Simulation summary

* Ta3V2Mo3 [Immm]: r2SCAN+SOC (remark: doubtful: it includes the strain energy of another functional's geometry) formation energy -0.14 eV/atom
* A15 Nb$_{3}$Si [Pm$\bar{3}$n], Mg$_{\mathrm{Si}}$ defect, 1 in 8: r²SCAN lattice constant a 5.122 Å, mean distance from the doped site to its 12 nearest neighbours 2.946 Å, change in volume per atom 1.395 %
* Sc3Zn4Al2 [C2/m]: GGA-PBEsol bulk modulus 87 GPa
* monoclinic lutetium oxide, (100)-oriented surface, 4.5 Å film: HSE surface energy 1.34 J/m2
* orthorhombic MnPt$_{2}$Ni$_{5}$ [Pmmm], Li$_{\mathrm{Ni}}$ defect (site 2 of 4), 1 in 20: PBEsol+DMFT largest lasting moment of a d shell in the paramagnet 3.591 μB, largest instantaneous moment of a d shell 3.751 μB
* tetragonal CaLa$_{2}$Cu$_{2}$O$_{6}$ [I4/mmm]: r²SCAN formation energy -2.54 eV/atom
* Zn4SiGeSe8 [I-4]: PET-OMAD-S (machine-learned potential) shear modulus (Hill average) 19.83 GPa, Young's modulus (Hill average) 52.47 GPa, highest zone-centre vibration of the computed cell 422.9 cm⁻¹, energy of mixing from Zn2SiSe4 and Zn2GeSe4 in the I-42d structure 0.848 meV/atom, Poisson's ratio (Hill average) 0.323
* monoclinic TaNb$_{2}$W$_{8}$ [C2/m], (100)-oriented surface, 7.8 Å film: HSE calculated band gap 0.00 eV
* monoclinic AgIBr$_{2}$ [C2/m]: r2SCAN+D4 (remark: doubtful) hole mass (harmonic mean over directions) 0.831 m_e
* orthorhombic tellurium [P2$_{1}$2$_{1}$2$_{1}$], (010)-oriented surface, 8.5 Å film: GGA-PBEsol ionization energy 4.61 eV; vs measured: Te (P3121): ionisation energy 4.9 eV (photoemission threshold)
* trigonal MgCdZnSe$_{3}$ [P3m1], (11$\bar{2}$0)-oriented surface, 8.3 Å film: HISS calculated band gap 3.22 eV
* orthorhombic GdTi$_{2}$Ir$_{2}$ [Fmmm]: r²SCAN volume 19.3 Å³/atom